crystal; symmetry; case; functional; remark; surface energy [J/m2]; experiment
rutile CrO2; P42/mnm; (100) surface, 8.8 Å film; vdW-DF-cx; -; 1.44; -
4H-metallic silver(10-11) slab; No. 194; film thickness 9.0 Å; DFT-PBEsol; -; 1.10; Ag (Fm-3m): mean surface energy = 1.14 J/m² (crystal-vapour)
tetragonal ZnPd2V(110) slab; No. 123; film thickness 7.7 Å; SevenNet-l3i5 (machine-learned potential); -; 1.33; -
tetragonal AgPd2Ti2(100) slab; No. 127; film thickness 7.4 Å; HISS; doubtful: it includes the strain energy of another functional's geometry; 1.97; -
rhombohedral AuNiPd2(10-10) slab; No. 166; film thickness 4.0 Å; SevenNet-0 (machine-learned potential); -; 1.28; -
orthorhombic Ga3NPAs(010) slab; No. 44; film thickness 7.4 Å; mBEEF; doubtful: it includes the strain energy of another functional's geometry; 0.63; -
IrP2; P21/c; (010) surface, 8.7 Å film; DFT-HSE06; doubtful: it includes the strain energy of another functional's geometry; 1.98; -
ZrCuSn; P-6m2; (11-20) surface, 6.6 Å film; vdW-DF2; doubtful: it includes the strain energy of another functional's geometry; 1.11; -
tetragonal Mo4W4Ta(100) slab; No. 139; film thickness 9.5 Å; DFT-HSE06; doubtful: it includes the strain energy of another functional's geometry; 4.08; -
monoclinic PdIrSi2(010) slab; No. 11; film thickness 5.3 Å; mBEEF; -; 1.91; -
tetragonal La3Si2C2(100) slab; No. 139; film thickness 3.8 Å; r2SCAN+SOC; doubtful: it includes the strain energy of another functional's geometry; 1.05; -
tetragonal Rh5Ir3(110) slab; No. 123; film thickness 5.7 Å; optB88-vdW; doubtful: it includes the strain energy of another functional's geometry; 2.82; -
orthorhombic NbSrO3(001) slab; -; film thickness 8.5 Å; DFT-r2SCAN; -; 1.44; -
orthorhombic GaSc2Te(010) slab; No. 63; film thickness 11.0 Å; PET-OMat-S (machine-learned potential); -; 0.14; -
hexagonal NiScLaP2(10-10) slab; No. 186; film thickness 6.9 Å; r2SCAN+rVV10; doubtful: it includes the strain energy of another functional's geometry; 1.80; -
tetragonal MgBaO2(100) slab; No. 129; film thickness 5.9 Å; DFT-HSE06; -; 0.98; -